Simulation summary

| formula | symmetry | case | method | remark | result |
|---|---|---|---|---|---|
| organosilicate glass (SiCOH) with one methyl group to each Si (modelled as Si22C22O33H66) | - | reaction Si-CH3 + H2S → Si-SH + CH4 of one molecule with one Si-CH3 bond, at one 1.85 Å bond picked as typical, with the attacked Si bonded to 3 O and 1 C, and the leaving C to 3 H and 1 Si at angles of 110°, 111° and 112° to the bond | r2SCAN on r2SCAN+rVV10 geometries | not checked against measurements; the glass is a bond-switching model | energy of the molecule beside the bond before it reacts (relative to the free gas and the empty glass) -0.14 eV |
| gaseous InMeBr | - | name: bromo(methyl)indium | binary-encounter-Bethe (BEB) theory on G0W0 levels//ωB97X-D3(BJ) | not checked against measurements | total electron-impact ionization cross section at 8 eV 0.00812 Å²; total electron-impact ionization cross section at 10 eV 0.293 Å²; total electron-impact ionization cross section at 12 eV 1.39 Å²; total electron-impact ionization cross section at 15 eV 3.25 Å²; total electron-impact ionization cross section at 20 eV 6.15 Å²; total electron-impact ionization cross section at 30 eV 9.63 Å² |
| amorphous SiO2 with a surface OH concentration of 4.1 × 10¹⁴ cm⁻² | - | etch step (*O)2SiF2 + H2O(g) + H2O(g) → (*O)SiF2(OH) + *OH + H2O(g) (H2O breaking the Si-O back bond, with a second H2O as the proton's relay; once the site has reacted with 1 HF), at the Si that starts bonded to F at 1.57, F at 1.58, O at 1.60 and O at 1.61 Å, whose 1.61 Å bond breaks, 1.45 nm² cell | transition-state theory on r2SCAN+rVV10 | this method missed its lab check on barriers; a higher saddle may lie on the way; one patch of a glass that a learned potential made; one site of one small amorphous model; the surface is metastable, as it has a lower form | log10 of the rate constant of crossing the barrier in s⁻¹ (from the adsorbed state, 25 °C) -3.0; log10 of the rate constant of crossing the barrier in s⁻¹ (from the adsorbed state, 250 °C) 2.8 |
| gas-phase dissociative electron attachment e⁻ + TiH(iPr)3 → Ti(iPr)3⁻ (rearranged) + H | - | - | r2SCAN-D4//ωB97X-D3(BJ) | not checked against measurements | thermochemical threshold energy at 0 K 2.50 eV |
| Tm-doped m-ZrO2 (P21/c), 18.8 cat% Tm, with 4.69% compensating O vacancies | - | stress-free, one quasi-random Zr26Tm6O61 cell | HSE06 on r2SCAN+rVV10 geometries | not checked against measurements; the polar phase is strongly distorted; the monoclinic phase is strongly distorted; 4f levels left out | highest filled level relative to the polar Pca21 phase's (aligned at the anions) -0.09 eV; lowest empty level relative to the polar Pca21 phase's (aligned at the anions) 0.06 eV |
| Mo | Im-3m | cleavage through a sheet of Zn on Mo sites in the (100) plane, 2.52 Zn per nm² or 1 per 4 primitive cells of the plane, neutral cell, cut between atomic planes 1.58 Å apart | PBEsol on rescaled r2SCAN geometries | not checked against measurements; may be of another magnetic state | relaxed work of separation (both faces together) 6.27 J/m² |
| (2×2)-O/Ir(111), 0.25 ML in fcc hollow sites | - | band of the C-C stretch of CH bonded to two C and Ir (mixed with the bend of CH bonded to two C and Ir; the higher in wavenumber of 2 such; one mode per cell) at the reacting site after the step RuCp2 → Ru(C5H5)* + C5H5*, 1.0 nm² cell | PBEsol | not checked against measurements; the product may have lower forms | infrared intensity (per cell, field normal to the surface) 0.0 km/mol |
| reaction Ti(N(CH3)2)2* → Ti(CH3NCH2)(N(CH3)2)* + H* on Si/Ti-terminated Ti5Si3(0001) | - | - | RPBE//rev-vdW-DF2 | the program warned about an electronic state | activation barrier from the adsorbed reactant 0.07 eV |